Simulation summary

Mn2Ga5 (P4/mbm), (100) surface, slab thickness = 13.0 Å by BEEF-vdW (remark: doubtful: it includes the strain energy of another functional's geometry) => E_surf 1.07 J m⁻²
VCo2Ga3 (P4/mmm), (110) surface, slab thickness = 7.9 Å by PET-OMat-S (machine-learned potential) => E_surf 1.42 J m⁻²
NbPtPd4 (Cmmm), (100) surface, slab thickness = 7.8 Å by r2SCAN+SOC (remark: doubtful: it includes the strain energy of another functional's geometry) => E_surf 2.03 J m⁻²
BaZnOS (barium zinc oxysulfide) (Pca21), (100) surface, slab thickness = 15.6 Å by vdW-DF3-opt1 (remark: doubtful: it includes the strain energy of another functional's geometry) => E_surf 0.49 J m⁻²
β-RbCrCl3 (C2/m), (100) surface, slab thickness = 12.0 Å by SOGGA (remark: not the ground state; doubtful: it includes the strain energy of another functional's geometry) => E_surf 0.12 J m⁻²
Zr2Pt2GaSb (I-42d), (110) surface, slab thickness = 4.4 Å by PBEsol => E_surf 1.78 J m⁻²
ordered CdS0.5Se0.5 (I-42d), (110) surface, slab thickness = 6.3 Å by r2SCAN => E_surf 0.44 J m⁻²
CuPtSb (Cmce), (001) surface, slab thickness = 9.7 Å by PBEsol => E_surf 1.45 J m⁻²
ordered Mg0.8Cd0.2Te (R3m), (11-20) surface, slab thickness = 4.6 Å by r2SCAN => E_surf 0.31 J m⁻²
CsCo3O6 (C2/m), (010) surface, slab thickness = 8.4 Å by r2SCAN+rVV10 (remark: doubtful: it includes the strain energy of another functional's geometry) => E_surf 1.17 J m⁻²
Ba6Mg5Ag (Cmmm), (100) surface, slab thickness = 9.0 Å by r2SCAN => E_surf 0.45 J m⁻²
Zr3TiN4 (I4/mmm), (100) surface, 9.0 Å film by MACE-MPA-0 (machine-learned potential) => E_surf 1.35 J m⁻²
ordered InP0.6Sb0.4 (C2), (100) surface, slab thickness = 19.4 Å by HISS+SOC (remark: doubtful: it includes the strain energy of another functional's geometry) => E_surf 0.88 J m⁻²
La3Bi2Te (Immm), (001) surface, slab thickness = 13.8 Å by optPBE-vdW (remark: doubtful: it includes the strain energy of another functional's geometry) => E_surf 1.05 J m⁻²
ordered Hf0.25Zr0.5Ti0.25N (C2/m), (010) surface, slab thickness = 4.7 Å by HSE06 (remark: doubtful: it includes the strain energy of another functional's geometry) => E_surf 2.92 J m⁻²
Pd2In3 (P4/mbm), (100) surface, 3.6 Å film by PET-MAD-S 1.6 (machine-learned potential) => E_surf 1.06 J m⁻²
Sc6Sn2N (Fm-3m), (111) surface, slab thickness = 20.5 Å by LDA (remark: doubtful: it includes the strain energy of another functional's geometry) => E_surf 1.35 J m⁻²
Sc3IrGa5 (P-62m), (10-10) surface, 17.1 Å film by HSE06 (remark: doubtful: it includes the strain energy of another functional's geometry) => E_surf 1.65 J m⁻²
CaFe2Si2 (I4/mmm), (101) surface, slab thickness = 7.2 Å by r2SCAN => E_surf 1.53 J m⁻²
LiBaInCl6 (P312), (11-20) surface, 13.1 Å film by PBEsol => E_surf 0.19 J m⁻²
Ba2Sr7 (P-3m1), (10-11) surface, slab thickness = 10.5 Å by r2SCAN+D3(BJ)+SOC (remark: doubtful: it includes the strain energy of another functional's geometry) => E_surf 0.44 J m⁻²
CuGaOS (P21/c), (001) surface, 5.9 Å film by r2SCAN => E_surf 0.69 J m⁻²
LaIrRhSnP (P4/nmm), (100) surface, 4.1 Å film by PBEsol => E_surf 1.21 J m⁻²
Ca3PbH2 (Cmcm), (110) surface, slab thickness = 6.9 Å by LDA (remark: doubtful: it includes the strain energy of another functional's geometry) => E_surf 0.88 J m⁻²